Relaxed structures from a DFT study of these cases:
- an N dangling bond (backed by two Si) with added F near the interface of Si3N4 on the polar faces of GaN
- an N dangling bond (backed by two Si) near the interface of Si3N4 on the polar faces of GaN

They can include metastable forms and reference structures, such as a clean host or a free molecule. Learned potentials proposed many of the starting structures, and made any amorphous part.

A periodic cell (Ga75H20N146Si50, charge -1), relaxed in r2SCAN:
291
Lattice="11.4786 0 0 -0.4415 11.4701 0 -0.2932 -0.2245 23.9293" pbc="T T T"
H 7.241 10.302 0.021
N 10.159 1.235 0.442
N 0.031 6.631 0.545
N 9.182 4.408 0.685
N 1.684 0.434 0.842
N 6.991 1.968 0.799
N 3.836 2.716 0.838
N 0.761 3.569 0.835
N 6.13 4.983 0.765
N 2.165 8.858 0.829
N 10.536 9.637 0.781
N 4.301 11.092 0.78
N 3.056 5.779 0.866
N 8.302 7.357 0.926
N 5.263 8.081 0.892
N 7.415 10.406 1.01
Ga 8.739 2.501 1.246
Ga 10.134 7.84 1.346
Ga 9.231 10.976 1.312
Ga 6.526 0.275 1.445
Ga 0.4 1.682 1.355
Ga 5.689 3.174 1.406
Ga 10.949 4.877 1.417
Ga 4.752 6.263 1.413
Ga 1.781 7.03 1.364
Ga 0.839 10.184 1.384
Ga 3.371 0.904 1.451
Ga 2.581 4.087 1.463
Ga 7.844 5.562 1.459
Ga 3.915 9.341 1.49
Ga 6.997 8.617 1.557
N 0.353 1.741 3.334
N 8.794 2.505 3.267
N 10.965 4.833 3.338
N 10.103 7.847 3.309
N 9.218 10.938 3.294
N 6.53 0.197 3.399
N 3.471 0.948 3.403
N 5.651 3.26 3.367
N 2.568 4.002 3.406
N 7.872 5.55 3.379
N 4.813 6.317 3.383
N 1.69 7.09 3.35
N 3.906 9.364 3.409
N 0.812 10.123 3.359
N 7 8.613 3.461
Ga 1.678 0.451 3.988
Ga 10.089 1.237 3.991
Ga 7.01 1.996 3.959
Ga 3.898 2.734 4.029
Ga 0.8 3.509 3.998
Ga 9.209 4.267 3.982
Ga 6.099 5.029 4.021
Ga 3.021 5.806 3.984
Ga -0.055 6.602 4.017
Ga 8.349 7.335 4.018
Ga 2.118 8.862 4.022
Ga 10.528 9.647 3.976
Ga 7.454 10.428 4.007
Ga 5.226 8.083 4.058
Ga 4.341 11.158 4.056
N 7.004 1.985 5.929
N 9.212 4.272 5.932
N 3.018 5.803 5.947
N 10.525 9.645 5.935
N 1.684 0.455 5.959
N 10.09 1.221 5.953
N 3.898 2.741 5.977
N 0.806 3.508 5.951
N 6.111 5.031 5.96
N -0.07 6.58 5.961
N 8.34 7.342 5.957
N 5.223 8.094 5.99
N 2.126 8.873 5.969
N 7.451 10.412 5.957
N 4.339 11.158 5.998
Ga 6.556 0.207 6.603
Ga 3.441 0.964 6.627
Ga 0.376 1.729 6.629
Ga 8.76 2.49 6.59
Ga 5.669 3.241 6.596
Ga 2.572 4.021 6.606
Ga 10.977 4.785 6.596
Ga 7.881 5.55 6.567
Ga 4.78 6.297 6.604
Ga 1.708 7.083 6.599
Ga 10.101 7.876 6.607
Ga 7.001 8.623 6.581
Ga 3.89 9.369 6.616
Ga 0.804 10.149 6.627
Ga 9.213 10.91 6.615
N 8.755 2.492 8.537
N 5.662 3.234 8.543
N 10.99 4.784 8.541
N 7.876 5.561 8.5
N 4.784 6.284 8.546
N 1.713 7.083 8.536
N 6.993 8.624 8.521
N 6.543 0.191 8.559
N 3.44 0.963 8.578
N 0.384 1.723 8.594
N 2.572 4.014 8.558
N 10.107 7.9 8.552
N 3.888 9.353 8.551
N 0.812 10.145 8.593
N 9.212 10.906 8.571
Ga 9.204 4.296 9.136
Ga -0.058 6.592 9.149
Ga 8.332 7.35 9.127
Ga 5.23 8.078 9.147
Ga 10.085 1.225 9.21
Ga 6.989 1.976 9.194
Ga 3.892 2.748 9.228
Ga 6.125 5.013 9.165
Ga 3.008 5.793 9.209
Ga 2.128 8.854 9.23
Ga 7.441 10.395 9.196
Ga 4.313 11.138 9.183
Ga 1.699 0.441 9.297
Ga 0.829 3.506 9.259
Ga 10.541 9.676 9.296
N 8.342 7.372 11.037
N 10.059 1.24 11.14
N 9.195 4.335 11.051
N 6.138 4.979 11.111
N 3.002 5.793 11.147
N -0.062 6.622 11.062
N 5.242 8.04 11.078
N 4.273 11.087 11.114
N 6.985 1.957 11.153
N 3.889 2.752 11.176
N 0.825 3.514 11.24
N 2.141 8.825 11.181
N 7.426 10.39 11.159
N 1.71 0.422 11.266
N 10.548 9.736 11.322
Ga 6.471 0.153 11.719
Ga 8.769 2.559 11.707
Ga 10.961 4.849 11.681
Ga 7.87 5.615 11.725
Ga 4.791 6.242 11.716
Ga 10.092 7.886 11.742
Ga 6.996 8.582 11.708
Ga 5.66 3.212 11.786
Ga 1.671 7.04 11.824
Ga 3.927 9.276 11.757
Ga 3.478 0.959 11.871
Ga 0.344 1.707 11.919
Ga 9.123 11.003 11.887
Ga 2.589 4.043 11.953
Ga 0.926 10.101 12.017
H 3.741 1.105 13.444
H 0.21 1.526 13.439
N 6.103 -0.002 13.549
N 8.907 2.95 13.549
N 10.791 5.166 13.591
N 8.072 5.77 13.635
N 5.009 6.094 13.608
N 10.002 7.799 13.633
N 6.983 8.275 13.593
N 1.399 7.114 13.741
N 4.057 8.673 13.741
N 2.941 4.28 13.811
N 9.023 -0.009 13.931
N 5.574 3.128 13.865
N 1.567 9.805 13.954
H 6.545 3.383 14.084
H -0.05 4.432 14.06
Si 9.147 4.567 14.089
H 4.258 9.609 14.128
Si 8.402 7.409 14.15
Si 5.495 7.601 14.197
Si -0.219 6.79 14.267
Si 4.536 4.641 14.372
Si 2.377 8.325 14.481
H 9.326 10.975 14.487
Si 5.605 1.331 14.581
Si 6.963 11.177 14.62
Si 8.836 1.727 14.727
N 0.505 3.465 15.148
Si 0.898 10.6 15.244
N 7.252 1.369 15.288
Si 2.09 3.887 15.255
N 1.544 0.798 15.493
N 9.193 4.313 15.75
N 10.673 10.669 15.653
N 3.36 2.749 15.844
N 4.659 0.458 15.902
N 10.059 1.831 15.944
N 5.693 7.65 15.907
N 8.471 7.857 15.854
N 6.591 10.171 15.927
N -0.387 6.77 16.015
Si 10.652 3.466 16.137
N 4.737 4.829 16.097
Si -0.085 0.85 16.232
N 2.81 8.054 16.167
Si 3.024 1.187 16.271
H 9.024 5.096 16.366
N 1.984 5.277 16.411
Si 7.041 8.585 16.439
Si 9.814 7.578 16.89
Si 4.376 7.93 16.905
N 1.274 10.021 16.888
Si 5.271 10.864 16.914
Si 4.535 3.336 16.973
H 6.42 2.053 17.061
Si 0.504 5.711 17.141
Si 3.465 5.389 17.203
Si -0.38 10.223 17.275
N 4.247 9.581 17.536
N 11.042 4.203 17.629
Si 2.503 9.172 17.591
N 5.694 2.354 17.719
H 6.801 6.05 17.847
N 2.6 1.347 17.927
N 10.301 8.926 17.922
N -0.142 0.334 17.985
N 9.388 6.446 18.091
N 4.083 6.697 18.105
N 6.859 0.116 18.172
N 3.512 3.998 18.208
N 7.086 8.766 18.153
H 2.021 0.618 18.317
H 8.797 2.127 18.546
N 0.6 6.737 18.585
Si 7.924 5.994 18.795
Si 2.672 2.731 18.93
Si 7.379 10.359 18.877
Si 10.055 3.882 19.05
Si 5.924 1.274 19.146
N 9.622 2.2 19.141
N 8.348 4.43 19.34
N 2.108 8.848 19.332
Si 10.366 0.689 19.398
Si 10.565 6.505 19.365
N 8.986 10.671 19.498
Si 10.119 9.295 19.627
Si 6.503 8.127 19.718
Si 4.277 6.281 19.824
Si 1.6 7.265 19.927
N 4.982 -0.061 19.956
N 1.296 3.028 19.962
N 3.797 2.306 20.137
N 10.916 4.976 20.089
N 5.428 4.907 20.181
N 2.565 5.863 20.272
N 7.499 6.866 20.253
N 9.905 7.773 20.314
N 4.897 7.928 20.279
N 6.645 9.757 20.318
N 6.392 2.475 20.371
Si 7.112 4.037 20.435
N 2.144 0.317 20.513
Si 1.117 4.654 20.605
N -0.025 9.889 20.592
Si 1.719 10.062 20.578
Si 3.776 0.742 20.795
Si 4.89 3.37 20.754
Si 4.784 9.738 20.801
Si 1.131 1.6 21.048
N 10.989 0.94 21.13
H -0.387 10.703 21.104
Si 8.699 7.379 21.465
H 0.163 8.233 21.522
N 0.706 7.371 21.567
N 3.14 9.875 21.677
Si 7.264 10.096 21.915
N 8.365 0.288 22.146
N 7.364 4.3 22.178
N 0.777 4.831 22.323
N 8.211 8.751 22.325
N 4.517 3.638 22.418
N 9.545 6.032 22.369
N 5.534 10.148 22.407
H 7.563 0.83 22.489
N 4.078 0.938 22.476
Si 9.806 1.262 22.486
N 1.674 2.3 22.538
N 10.121 3.037 22.523
H 5.498 6.124 22.572
Si -0.162 6.24 22.643
Si 8.969 4.401 22.835
Si 5.787 4.723 22.941
Si 3.427 2.406 23.043
Si 0.382 3.354 23.04
Si 4.051 10.826 22.955
H 1.928 8.631 23.736
H 10.169 9.395 23.689
H 7.957 7.285 23.844
H 5.008 7.911 23.802

A periodic cell (Ga75H20N146Si50, net moment 1 μB), relaxed in r2SCAN:
291
Lattice="11.4786 0 0 -0.4415 11.4701 0 -0.2932 -0.2245 23.9293" pbc="T T T"
H 7.242 10.293 0.022
N 10.161 1.234 0.44
N 0.034 6.63 0.545
N 9.184 4.407 0.686
N 1.685 0.432 0.839
N 6.992 1.966 0.797
N 3.838 2.715 0.84
N 0.763 3.567 0.835
N 6.131 4.98 0.768
N 2.167 8.856 0.831
N 10.538 9.634 0.782
N 4.301 11.092 0.78
N 3.057 5.776 0.867
N 8.303 7.354 0.929
N 5.264 8.078 0.895
N 7.416 10.402 1.011
Ga 8.738 2.498 1.248
Ga 10.134 7.838 1.348
Ga 9.232 10.973 1.313
Ga 6.528 0.273 1.446
Ga 0.402 1.679 1.356
Ga 5.691 3.17 1.41
Ga 10.951 4.874 1.419
Ga 4.751 6.261 1.417
Ga 1.784 7.028 1.367
Ga 0.84 10.182 1.385
Ga 3.371 0.902 1.455
Ga 2.583 4.085 1.467
Ga 7.846 5.559 1.463
Ga 3.916 9.339 1.491
Ga 6.998 8.613 1.56
N 0.354 1.737 3.335
N 8.794 2.501 3.268
N 10.966 4.828 3.34
N 10.104 7.842 3.311
N 9.218 10.934 3.295
N 6.531 0.192 3.4
N 3.472 0.944 3.405
N 5.651 3.256 3.371
N 2.568 3.998 3.409
N 7.873 5.545 3.383
N 4.813 6.312 3.387
N 1.691 7.085 3.353
N 3.907 9.36 3.411
N 0.813 10.119 3.36
N 7 8.608 3.464
Ga 1.679 0.446 3.987
Ga 10.09 1.232 3.989
Ga 7.011 1.991 3.959
Ga 3.898 2.729 4.03
Ga 0.801 3.504 3.998
Ga 9.209 4.262 3.982
Ga 6.1 5.025 4.023
Ga 3.022 5.802 3.986
Ga -0.054 6.597 4.018
Ga 8.35 7.33 4.018
Ga 2.119 8.857 4.022
Ga 10.529 9.642 3.974
Ga 7.455 10.423 4.005
Ga 5.227 8.079 4.059
Ga 4.342 11.153 4.056
N 7.004 1.979 5.932
N 9.212 4.266 5.934
N 10.525 9.639 5.935
N 1.684 0.448 5.96
N 10.09 1.215 5.953
N 3.898 2.734 5.982
N 0.806 3.501 5.954
N 6.111 5.024 5.965
N 3.018 5.795 5.952
N -0.069 6.574 5.965
N 8.34 7.336 5.959
N 5.223 8.086 5.994
N 2.126 8.866 5.972
N 7.451 10.406 5.958
N 4.339 11.151 6
Ga 6.557 0.2 6.598
Ga 3.441 0.956 6.623
Ga 0.376 1.722 6.624
Ga 8.761 2.483 6.586
Ga 5.67 3.235 6.594
Ga 2.572 4.014 6.604
Ga 10.977 4.779 6.593
Ga 7.881 5.544 6.565
Ga 4.779 6.29 6.604
Ga 1.709 7.075 6.598
Ga 10.101 7.869 6.602
Ga 7.001 8.616 6.577
Ga 3.891 9.362 6.613
Ga 0.805 10.143 6.622
Ga 9.213 10.903 6.61
N 8.756 2.485 8.537
N 5.662 3.226 8.548
N 10.989 4.776 8.544
N 7.875 5.554 8.502
N 1.715 7.073 8.542
N 6.992 8.615 8.521
N 6.543 0.182 8.56
N 3.44 0.954 8.58
N 0.384 1.715 8.595
N 2.571 4.004 8.566
N 4.781 6.275 8.554
N 10.107 7.891 8.552
N 3.887 9.344 8.553
N 0.812 10.136 8.593
N 9.212 10.898 8.569
Ga 9.202 4.288 9.129
Ga -0.059 6.585 9.143
Ga 8.332 7.342 9.121
Ga 5.23 8.07 9.142
Ga 10.084 1.216 9.203
Ga 6.992 1.966 9.186
Ga 3.892 2.735 9.217
Ga 6.126 5.006 9.16
Ga 3.007 5.783 9.206
Ga 2.128 8.846 9.223
Ga 7.443 10.386 9.187
Ga 4.314 11.128 9.176
Ga 1.698 0.431 9.291
Ga 0.824 3.495 9.25
Ga 10.541 9.667 9.286
N 9.193 4.326 11.049
N 8.341 7.363 11.035
N 10.06 1.232 11.137
N 6.137 4.972 11.116
N -0.064 6.614 11.061
N 5.24 8.028 11.08
N 4.275 11.076 11.113
N 6.987 1.947 11.152
N 3.893 2.737 11.182
N 0.823 3.504 11.246
N 3.001 5.775 11.167
N 2.14 8.813 11.18
N 7.429 10.38 11.154
N 1.709 0.412 11.267
N 10.548 9.726 11.317
Ga 6.477 0.14 11.708
Ga 8.772 2.551 11.701
Ga 10.955 4.844 11.672
Ga 7.874 5.61 11.718
Ga 4.796 6.236 11.709
Ga 10.089 7.88 11.734
Ga 6.997 8.575 11.7
Ga 3.926 9.266 11.748
Ga 5.669 3.203 11.766
Ga 1.665 7.035 11.817
Ga 3.479 0.935 11.866
Ga 0.34 1.692 11.916
Ga 2.593 4.014 11.906
Ga 9.127 10.992 11.874
Ga 0.919 10.089 12.005
H 3.741 1.096 13.439
H 0.204 1.518 13.438
N 6.123 -0.012 13.543
N 8.9 2.947 13.547
N 10.774 5.168 13.582
N 8.054 5.767 13.637
N 4.985 6.093 13.618
N 9.999 7.793 13.63
N 6.977 8.271 13.59
N 1.412 7.075 13.748
N 4.051 8.666 13.742
N 9.039 -0.016 13.927
N 5.592 3.122 13.884
N 2.984 4.241 13.851
H -0.067 4.435 14.041
N 1.551 9.777 13.953
H 6.577 3.363 14.067
Si 9.134 4.564 14.087
Si 8.398 7.406 14.15
H 4.248 9.605 14.124
Si 5.49 7.612 14.2
Si -0.228 6.784 14.266
Si 4.618 4.636 14.406
Si 2.376 8.311 14.486
H 9.346 10.968 14.479
Si 5.648 1.316 14.572
Si 6.983 11.16 14.614
Si 8.853 1.716 14.716
N 0.496 3.501 15.14
Si 0.897 10.591 15.24
N 7.273 1.355 15.287
Si 2.054 3.941 15.317
N 1.549 0.797 15.472
N 10.675 10.669 15.655
N 3.319 2.803 15.85
N 9.183 4.317 15.751
N 4.665 0.495 15.883
N 10.079 1.84 15.93
N 5.691 7.65 15.907
N 8.469 7.857 15.853
N 6.59 10.169 15.924
N -0.388 6.776 16.014
Si 10.64 3.478 16.142
N 4.768 4.833 16.118
Si -0.082 0.845 16.232
Si 3.028 1.191 16.235
N 2.811 8.048 16.173
H 9.012 5.103 16.363
N 1.991 5.309 16.43
Si 7.042 8.584 16.444
Si 9.812 7.583 16.893
Si 4.38 7.944 16.908
N 1.278 10.027 16.884
Si 5.28 10.877 16.912
Si 4.563 3.352 16.994
H 6.437 2.06 17.067
Si 3.479 5.409 17.221
Si 0.494 5.734 17.156
Si -0.376 10.223 17.279
N 4.243 9.6 17.518
N 11.049 4.213 17.627
Si 2.502 9.178 17.595
N 5.702 2.353 17.717
H 6.808 6.053 17.844
N 2.608 1.372 17.893
N 10.302 8.93 17.922
N -0.127 0.34 17.983
N 9.393 6.449 18.094
N 4.099 6.711 18.112
N 6.859 0.123 18.169
H 1.974 0.661 18.239
N 3.512 3.997 18.194
N 7.084 8.77 18.154
H 8.79 2.134 18.562
N 0.599 6.75 18.59
Si 7.926 5.998 18.798
Si 2.677 2.729 18.935
Si 7.381 10.364 18.878
N 9.632 2.206 19.13
Si 10.058 3.888 19.052
Si 5.924 1.272 19.159
N 8.352 4.433 19.339
N 2.114 8.853 19.329
Si 10.372 0.695 19.401
Si 10.564 6.512 19.375
N 8.99 10.679 19.489
Si 10.119 9.3 19.629
Si 6.509 8.133 19.725
Si 4.286 6.29 19.839
Si 1.603 7.271 19.934
N 4.987 -0.063 19.954
N 1.306 3.032 19.959
N 3.821 2.3 20.114
N 10.924 4.979 20.086
N 5.427 4.906 20.171
N 2.57 5.866 20.263
N 7.5 6.866 20.254
N 9.903 7.78 20.317
N 4.902 7.935 20.285
N 6.651 9.763 20.318
N 6.402 2.477 20.37
Si 7.121 4.039 20.44
N 2.148 0.327 20.491
Si 1.122 4.657 20.61
N -0.021 9.894 20.585
Si 1.722 10.07 20.572
Si 3.78 0.74 20.794
Si 4.898 3.37 20.758
Si 4.787 9.742 20.807
Si 1.134 1.601 21.048
N 10.993 0.943 21.126
H -0.384 10.705 21.103
Si 8.7 7.381 21.472
H 0.168 8.236 21.522
N 0.709 7.372 21.564
N 3.14 9.886 21.671
Si 7.266 10.102 21.919
N 8.367 0.292 22.144
N 7.365 4.303 22.178
N 0.781 4.832 22.323
N 8.209 8.754 22.326
N 4.517 3.638 22.416
N 9.549 6.033 22.366
N 5.533 10.153 22.406
H 7.567 0.832 22.497
N 4.078 0.942 22.471
Si 9.808 1.264 22.492
N 1.677 2.301 22.534
N 10.124 3.039 22.52
H 5.497 6.121 22.57
Si -0.159 6.24 22.649
Si 8.972 4.401 22.839
Si 5.788 4.723 22.948
Si 3.428 2.407 23.048
Si 0.384 3.355 23.042
Si 4.051 10.83 22.959
H 1.93 8.628 23.738
H 10.172 9.393 23.69
H 7.956 7.28 23.847
H 5.009 7.906 23.804

A periodic cell (Ga75H20N146Si50, charge +1), relaxed in r2SCAN:
291
Lattice="11.4786 0 0 -0.4415 11.4701 0 -0.2932 -0.2245 23.9293" pbc="T T T"
H 7.239 10.3 0.021
N 10.16 1.232 0.439
N 0.029 6.631 0.539
N 9.182 4.405 0.684
N 6.989 1.965 0.79
N 3.836 2.714 0.838
N 0.758 3.568 0.834
N 6.127 4.98 0.762
N 2.166 8.858 0.827
N 10.536 9.637 0.779
N 4.299 11.092 0.781
N 1.683 0.438 0.862
N 3.049 5.776 0.89
N 8.3 7.355 0.922
N 5.262 8.08 0.889
N 7.415 10.404 1.009
Ga 8.733 2.498 1.253
Ga 10.127 7.843 1.349
Ga 9.229 10.973 1.317
Ga 0.389 1.685 1.365
Ga 5.692 3.17 1.413
Ga 10.945 4.875 1.422
Ga 4.761 6.266 1.414
Ga 1.769 7.04 1.372
Ga 0.836 10.177 1.387
Ga 6.529 0.274 1.451
Ga 3.38 0.903 1.462
Ga 2.575 4.071 1.471
Ga 7.843 5.561 1.46
Ga 3.916 9.339 1.494
Ga 6.997 8.615 1.56
N 0.354 1.741 3.336
N 8.794 2.503 3.266
N 10.965 4.832 3.338
N 1.69 7.089 3.349
N 10.104 7.847 3.308
N 9.218 10.937 3.295
N 6.531 0.196 3.401
N 3.471 0.947 3.406
N 5.652 3.259 3.368
N 2.568 4.003 3.407
N 7.871 5.549 3.378
N 4.809 6.315 3.378
N 3.907 9.364 3.411
N 0.813 10.124 3.357
N 6.999 8.611 3.462
Ga 1.679 0.45 3.994
Ga 10.087 1.235 3.993
Ga 7.011 1.995 3.965
Ga 3.9 2.733 4.032
Ga 0.798 3.509 4.002
Ga 9.207 4.266 3.983
Ga 6.1 5.028 4.021
Ga 3.021 5.807 3.99
Ga -0.057 6.601 4.018
Ga 8.349 7.334 4.018
Ga 2.12 8.864 4.024
Ga 10.527 9.647 3.977
Ga 7.454 10.426 4.008
Ga 5.227 8.083 4.058
Ga 4.343 11.156 4.06
N 7.006 1.986 5.933
N 9.213 4.272 5.932
N 3.02 5.804 5.949
N 10.528 9.646 5.936
N 1.685 0.455 5.962
N 10.092 1.222 5.954
N 3.899 2.741 5.979
N 0.808 3.508 5.954
N 6.112 5.031 5.96
N -0.067 6.581 5.961
N 8.342 7.342 5.957
N 5.224 8.093 5.99
N 2.126 8.874 5.971
N 7.454 10.412 5.958
N 4.34 11.158 6.001
Ga 6.559 0.206 6.6
Ga 3.443 0.963 6.627
Ga 0.377 1.729 6.628
Ga 8.763 2.49 6.589
Ga 5.672 3.242 6.594
Ga 2.575 4.021 6.603
Ga 10.977 4.787 6.591
Ga 7.883 5.551 6.564
Ga 4.782 6.298 6.602
Ga 1.709 7.083 6.597
Ga 10.102 7.876 6.602
Ga 7.003 8.622 6.577
Ga 3.893 9.368 6.613
Ga 0.806 10.151 6.626
Ga 9.215 10.911 6.612
N 8.761 2.491 8.541
N 5.665 3.234 8.546
N 10.991 4.787 8.54
N 7.88 5.561 8.501
N 4.787 6.285 8.549
N 1.716 7.084 8.539
N 6.997 8.623 8.52
N 6.546 0.19 8.561
N 3.442 0.965 8.584
N 0.39 1.725 8.598
N 2.578 4.016 8.56
N 10.11 7.901 8.552
N 3.891 9.353 8.552
N 0.817 10.15 8.599
N 9.217 10.909 8.573
Ga 9.206 4.296 9.129
Ga -0.056 6.594 9.14
Ga 8.335 7.35 9.12
Ga 5.235 8.08 9.139
Ga 10.092 1.226 9.208
Ga 6.995 1.974 9.186
Ga 3.896 2.748 9.217
Ga 0.831 3.511 9.242
Ga 6.129 5.014 9.156
Ga 3.013 5.796 9.199
Ga 2.132 8.856 9.221
Ga 7.446 10.394 9.185
Ga 4.317 11.138 9.174
Ga 1.702 0.446 9.298
Ga 10.544 9.676 9.285
N 8.346 7.371 11.037
N 9.199 4.333 11.052
N 6.144 4.981 11.11
N -0.06 6.624 11.061
N 5.247 8.04 11.079
N 4.277 11.088 11.113
N 10.075 1.242 11.151
N 6.992 1.953 11.153
N 3.896 2.753 11.181
N 0.833 3.529 11.229
N 3.009 5.795 11.152
N 2.145 8.826 11.18
N 7.435 10.387 11.153
N 1.715 0.432 11.291
N 10.553 9.734 11.322
Ga 6.482 0.146 11.703
Ga 8.774 2.558 11.699
Ga 10.962 4.854 11.662
Ga 7.877 5.615 11.712
Ga 4.802 6.245 11.701
Ga 10.094 7.888 11.729
Ga 7.002 8.583 11.699
Ga 3.932 9.276 11.743
Ga 5.674 3.213 11.767
Ga 1.673 7.043 11.807
Ga 3.494 0.957 11.864
Ga 0.352 1.73 11.911
Ga 2.598 4.043 11.913
Ga 9.131 10.999 11.87
Ga 0.925 10.1 12.001
N 6.113 -0.032 13.535
H 3.827 1.126 13.452
H 0.249 1.685 13.455
N 8.902 2.946 13.55
N 10.79 5.159 13.591
N 8.071 5.768 13.635
N 5.006 6.087 13.608
N 10.003 7.784 13.629
N 6.982 8.271 13.592
N 1.409 7.094 13.74
N 4.056 8.662 13.744
N 2.959 4.271 13.821
N 9.029 -0.016 13.93
N 5.583 3.123 13.869
H -0.05 4.449 14.031
N 1.562 9.783 13.956
H 6.561 3.362 14.08
Si 9.139 4.557 14.09
H 4.258 9.602 14.122
Si 8.399 7.407 14.15
Si 5.496 7.604 14.196
Si -0.217 6.788 14.266
Si 4.585 4.628 14.376
Si 5.597 1.304 14.542
Si 2.383 8.314 14.471
H 9.333 10.966 14.481
Si 6.968 11.158 14.61
Si 8.829 1.709 14.71
N 0.521 3.477 15.234
Si 0.895 10.583 15.242
N 7.245 1.352 15.273
Si 2.11 3.905 15.279
N 1.54 0.79 15.477
N 10.672 10.656 15.657
N 3.345 2.761 15.849
N 9.18 4.317 15.758
N 4.653 0.46 15.886
N 10.07 1.83 15.921
N 5.695 7.637 15.908
N 8.472 7.855 15.854
N 6.587 10.161 15.923
N -0.384 6.772 16.018
N 4.744 4.821 16.1
Si -0.088 0.834 16.232
Si 10.611 3.46 16.171
N 2.811 8.023 16.173
Si 3.023 1.172 16.25
H 9.009 5.109 16.363
N 1.986 5.297 16.406
Si 7.041 8.578 16.441
Si 9.81 7.579 16.893
Si 4.385 7.916 16.91
N 1.279 10.013 16.886
Si 5.276 10.869 16.904
Si 4.551 3.335 16.98
H 6.423 2.041 17.059
Si 0.493 5.725 17.149
Si 3.476 5.389 17.215
Si -0.376 10.214 17.28
N 4.232 9.578 17.506
N 11.044 4.213 17.643
Si 2.497 9.161 17.604
N 5.689 2.334 17.712
H 6.809 6.036 17.842
N 2.588 1.351 17.904
N 10.309 8.917 17.929
N -0.135 0.331 17.983
N 9.393 6.443 18.096
N 4.09 6.691 18.113
N 6.846 0.108 18.169
N 3.506 3.989 18.195
N 7.079 8.76 18.154
H 1.949 0.65 18.255
H 8.754 2.127 18.613
N 0.605 6.729 18.597
Si 7.925 5.989 18.798
Si 2.677 2.717 18.93
Si 7.374 10.354 18.878
N 9.628 2.197 19.131
Si 10.045 3.875 19.063
Si 5.907 1.263 19.155
N 8.356 4.428 19.35
N 2.109 8.839 19.332
Si 10.367 0.684 19.403
Si 10.563 6.515 19.373
N 8.984 10.67 19.488
Si 10.114 9.297 19.631
Si 6.507 8.124 19.724
Si 4.29 6.275 19.837
Si 1.608 7.26 19.944
N 4.98 -0.083 19.953
N 1.316 3.025 19.968
N 3.832 2.28 20.099
N 10.941 4.973 20.081
N 5.431 4.894 20.169
N 2.574 5.854 20.273
N 7.5 6.859 20.253
N 9.9 7.774 20.32
N 4.899 7.923 20.279
N 6.648 9.752 20.32
N 6.404 2.467 20.364
Si 7.118 4.03 20.443
N 2.144 0.316 20.496
Si 1.15 4.649 20.616
N -0.025 9.885 20.591
Si 1.718 10.061 20.578
Si 3.777 0.727 20.794
Si 4.897 3.358 20.752
Si 4.784 9.729 20.81
N 10.99 0.933 21.127
Si 1.13 1.59 21.051
H -0.388 10.697 21.108
Si 8.695 7.373 21.474
H 0.168 8.231 21.52
N 0.705 7.363 21.559
N 3.136 9.873 21.675
Si 7.263 10.093 21.921
N 8.363 0.282 22.145
N 7.361 4.296 22.178
N 0.78 4.824 22.322
N 8.207 8.744 22.326
N 4.509 3.632 22.408
N 9.553 6.016 22.351
N 5.53 10.142 22.407
H 7.565 0.821 22.505
N 4.076 0.934 22.47
Si 9.803 1.254 22.495
N 1.671 2.289 22.54
N 10.122 3.032 22.513
H 5.488 6.114 22.561
Si -0.161 6.234 22.651
Si 8.967 4.389 22.84
Si 5.783 4.717 22.943
Si 3.427 2.398 23.048
Si 0.377 3.344 23.043
Si 4.051 10.824 22.962
H 1.931 8.631 23.734
H 10.169 9.395 23.687
H 7.949 7.288 23.842
H 5.01 7.913 23.799
